First-principles data

Q: What does r²SCAN+rVV10 give for monoclinic (P21/c) HfO2 with Ca on 3.12% of the cation sites and compensating vacancies on 1.56% of the O sites (clamped to the polar phase's (001) plane at -2% biaxial strain, in its own lowest orientation, one quasi-random Hf31CaO63 cell)?
A: The effective coordination number of calcium is 5.8, the average bond length of Ca is 2.245 Å, the effective coordination number of hafnium is 6.6, the average bond length of Hf is 2.105 Å, the effective coordination number of oxygen is 3.4 and the average bond length of O is 2.107 Å.

Q: What does r²SCAN+rVV10 give for polar orthorhombic (Pca21) Hf0.5Zr0.5O2 with Ca on 3.12% of the cation sites and compensating vacancies on 1.56% of the O sites (clamped to the polar phase's (001) plane at -1% biaxial strain, in its own lowest orientation, one quasi-random Zr16Hf15CaO63 cell)?
A: The effective coordination number of calcium is 5.9, the average bond length of Ca is 2.287 Å, the effective coordination number of hafnium is 6.7, the average bond length of Hf is 2.121 Å, the effective coordination number of zirconium is 6.7 and the average bond length of Zr is 2.135 Å.